DFT results

## Li6PuZr2N6 (P-31m)
hybrid DFT (HSE06) results
calculated band gap: 2.53 eV

## monoclinic CsNb$_{5}$W$_{4}$Si$_{18}$N$_{36}$ (Cm)
DFT (r2SCAN) results
calculated band gap: 0.00 eV

## orthorhombic LaMoB$_{4}$ (Pbam)
hybrid DFT (HSE06) results
calculated band gap: 0.47 eV

## orthorhombic CdAl$_{2}$SiP$_{4}$ (Pmn2$_{1}$)
r²SCAN+rVV10 results
calculated band gap: 1.96 eV

## Rb3TlCu2Nb2O2Te6 (P-1)
hybrid DFT (HSE06) results
calculated band gap: 1.95 eV

## CuGa15As15At (Cm)
r²SCANh results
calculated band gap: 0.93 eV

## hexagonal Mg$_{3}$Pt$_{3}$Au$_{2}$B (P-62m)
DFT (r2SCAN) results
calculated band gap: 0.00 eV

## Ag32Cu15Ge2O4(PO4)15 (P1)
hybrid DFT (HSE06) results
calculated band gap: 0.90 eV

## cubic Al$_{4}$HfCSe$_{6}$ (F-43m)
DFT (r2SCAN) results
calculated band gap: 1.53 eV

## trigonal KTh$_{2}$Te$_{3}$ (P-3m1)
DFT (r2SCAN) results
calculated band gap: 0.00 eV

## tetragonal AgCuZnSiSe$_{4}$ (I-4)
hybrid DFT (HSE06) results
calculated band gap: 1.92 eV

## triclinic CuCd$_{16}$Ge$_{8}$Si$_{8}$P$_{31}$ (P1)
r²SCANh results
calculated band gap: 1.17 eV

## rhombohedral Ca$_{4}$PdO$_{6}$ (R-3c)
hybrid DFT (HSE06) results
calculated band gap: 3.59 eV

## (As4SeS2)(As4S3)2 (Cm)
hybrid DFT (HSE06) results
calculated band gap: 2.50 eV

## trigonal IrSi$_{2}$ (P-3m1)
hybrid DFT (HSE06) results
calculated band gap: 0.00 eV

## triclinic Hf$_{7}$O$_{8}$N$_{4}$ (P-1)
hybrid DFT (HSE06) results
calculated band gap: 3.94 eV

## rhombohedral BeB$_{12}$N$_{2}$ (R-3m)
hybrid DFT (HSE06) results
calculated band gap: 3.80 eV

## triclinic Cu$_{12}$Cd$_{6}$Sn$_{5}$MoTe$_{18}$Se$_{5}$Br (P1)
r²SCAN+rVV10 results
calculated band gap: 0.00 eV

## rhombohedral CdHfO$_{3}$ (R-3)
hybrid DFT (HSE06) results
calculated band gap: 4.59 eV

## NbInGa6Sb8 (F-43m)
hybrid DFT (HSE06) results
calculated band gap: 0.91 eV

## tetragonal ThHfO$_{4}$ (P-4m2)
hybrid DFT (HSE06) results
calculated band gap: 4.82 eV

## triclinic Ca$_{9}$In$_{2}$O$_{12}$ (P-1)
DFT (r2SCAN) results
calculated band gap: 3.80 eV

## tetragonal Bi$_{3}$GaMo$_{2}$O$_{12}$ (P-4)
DFT (r2SCAN) results
calculated band gap: 2.80 eV

## orthorhombic Sn$_{2}$O$_{3}$ (Iba2)
hybrid DFT (HSE06) results
calculated band gap: 2.30 eV